Calculated properties

- a-InGaZnO$_{4}$ cooled at a rate of 270 × 10¹² K/s, In atom (bonded to 4 O; to 5 O without the defect; 3.24 Å from the defect) at an O vacancy holding two H (charge 0; as two H on metals; the missing O was bonded to 2 In and 2 Zn; nearest metals Zn at 1.8 Å, Zn at 2.0 Å, In at 2.2 Å, Ga at 3.4 Å and Ga at 3.5 Å): HSE06 on r2SCAN geometries (remark: such values missed their lab check, which had only other elements; a learned potential made the glass; includes a lasting rearrangement of the glass; the sign means little, as η is near 1) quadrupole coupling C_Q of ¹¹⁵In -322 MHz